DFT results

r²SCAN+rVV10 predicts that Nb3Cu2 [No. 139] has an elastic shear modulus of 61 GPa and a Young's modulus (Y) of 165 GPa.
phonons at Γ and the response to a field (r²SCAN) gives ZnSeO3·H2O [No. 14] an ε_static as supplied to AMSET of 6.7 and an effective polar-mode energy E_po of 53 meV.
HSE06 hybrid DFT predicts that Sr2CuO2Br [No. 166] has a computed energy gap of 4.10 eV.
r²SCANh predicts that BiBO3 [No. 14] has a computed energy gap of 4.44 eV.
HSE06 hybrid DFT gives Ba4Ga2O7 [No. 14] a computed energy gap of 5.04 eV.
r²SCAN, harmonic gives Na2Sn3O7 [No. 62] a lowest optical phonon frequency ω_opt(Γ) in r2SCAN (< 0 if imaginary) of 11 1/cm, a r2SCAN frequency of the highest-lying Γ phonon before the LO-TO correction of 767 1/cm, a lowest r2SCAN vibrational frequency among modes that double the unit cell (negative for an imaginary mode) of 12 1/cm, a r2SCAN imaginary soft-mode frequency (most negative value, 0 if none) of 0 1/cm, an ω_max (r2SCAN) of 768 1/cm and a r²SCAN mean phonon frequency of 335 1/cm.
Boltzmann equation in the hybrid HSE06 gives pyrochlore Nd2Sn2O7 a relative coherence contribution to the lattice thermal conductivity at 300 K (BTE, HSE06) of 9.98 %, a κ_L anisotropy (max/min) at 300 K from the HSE06 phonon BTE of 1.00, a LTC in the most thermally resistive direction at 300 K from the phonon Boltzmann equation at the HSE06 level of 4.47 W/(m K), a mean relative phonon linewidth at 300 K (HSE06) of 3.0 % and a κ_l,avg (HSE06, T = 300 K) of 4.47 W/(m K).
r2SCAN meta-GGA gives Ti3CoN [No. 63] a bulk modulus B of 186 GPa.
r2SCAN meta-GGA gives RaSr2O3 [No. 164] a κ_L along a at 300 K (BTE, r2SCAN) of 2.93 W/(m K), a b-axis κ_l at T = 300 K obtained by solving the BTE with the r²SCAN functional of 2.93 W/(m K), a lattice thermal conductivity along [001] at 300 K obtained by solving the BTE with r2SCAN force constants of 2.40 W/(m K), a MFP below which phonons contribute 50% of κ_lat at 300 K (r²SCAN, BTE) of 11.1 nm, an average lattice thermal conductivity κ_L at 300 K without isotope scattering (Boltzmann transport equation, r2SCAN) of 2.76 W/(m K) and a proportion of heat-carrying phonon scattering due to four-phonon interactions in an r2SCAN BTE calculation at 300 K of 10.7 %.
r²SCAN+U predicts that Ba2Cu7(AsO4)6 [No. 2] has a magnetic moment of 0.03 μ_B/atom.
r2SCAN meta-GGA gives Tl2O3 [No. 167] a mass density of 10.54 g cm⁻³, a formation energy with respect to competing phases of 23 meV atom⁻¹, a cohesive energy per atom of 3.30 eV atom⁻¹ and a D(E_F) of 0.04 per eV per atom. Measurements on Tl2O3 (Ia-3) find a density of 10.038 g/cm³ (273 K, vacancy-containing, oxygen-deficient sample) and a cohesive energy of 3.12 eV per atom (heats of formation).
r2SCAN meta-GGA gives NiRu2Al3 [No. 65] a hyperbolic window width ΔE of 0.00 eV, a C* (CIE L*C*h) of 4, a L* value of 73, an a* of 4, a color coordinate b* of -1 and a lowest plasma energy E_p over electric-field directions of 4.15 eV.
Boltzmann equation in r²SCAN+U predicts that CuZn2V2O8 [No. 2] has a coherence fraction κ_C/κ_L at 300 K (r2SCAN+U, BTE) of 5.81 % and a mean fractional phonon linewidth ⟨Γ/ω⟩ at T = 300 K from r²SCAN+U of 2.4 %.
r²SCAN+rVV10 predicts that CsK2SnTe3 [P21/c] has a bulk modulus B of 16 GPa.
r2SCAN meta-GGA gives Mn(SeO3)2 [No. 14] a mass density of 4.08 g cm⁻³, a formation energy with respect to competing phases of -55 meV atom⁻¹ and a cohesive energy per atom of 4.01 eV atom⁻¹.
the Boltzmann equation for a metal (r²SCAN, scaled by Ziman's formula, with PBEsol's spin-orbit correction) predicts that Ag4Au3 [Immm] has a phonon contribution to the resistivity at 77 K from Ziman's formula with the r2SCAN functional and any spin-orbit coupling (SOC) correction of 0.72 μΩ-cm.